Calculated properties

vacuum-separated HfO2 (100) slab containing 6 cation planes and constructed from the non-centrosymmetric orthorhombic structure (space group Pca2_1), polar c axis, coverage of 1 NH3 per 25 Å² on each face
functional: HSE06 on r²SCAN+rVV10 geometries
remark: not checked against measurements; sensitive to the arrangement of H; the k-mesh can miss a band edge
electron affinity (from the bulk band edge, face with the higher vacuum level): 1.32 eV
electron affinity (from the bulk band edge, face with the lower vacuum level): 0.09 eV

free-standing Hf0.5Zr0.5O2 slab (parent phase: tetragonal P42/nmc, orientation: (101), cation layers: 3), 4 H2O adsorbed on each side of the slab per 45 Å² cell, Hf and Zr on alternating planes, indexed to a 3.6 × 3.6 × 5.2 Å bulk cell
functional: one-shot HSE06 on r²SCAN+rVV10 orbitals and geometries
remark: not checked against measurements; it may have no barrier to the lower form; sensitive to the arrangement of H; only metastable; the k-mesh can miss a band edge
electron affinity (from the bulk band edge, face with the higher vacuum level): 0.53 eV
electron affinity (from the bulk band edge, face with the lower vacuum level): 0.50 eV

a free-standing (111) film of 5 cation layers cut from monoclinic (P21/c) ZrO2, in-plane lattice relaxed, with areas as cut, bare
functional: r²SCAN+rVV10
remark: not checked against measurements; the k-mesh can miss a band edge
electron affinity (from the bulk band edge, mean of both faces): 3.04 eV